First-principles data

We ran r²SCAN on BaTiN2 (barium titanium nitride) in P4/nmm and found that its volume is 16.0 Å³/atom.
We ran r²SCAN on Hf3Al4C6 in R-3m and found that its volume is 11.9 Å³/atom.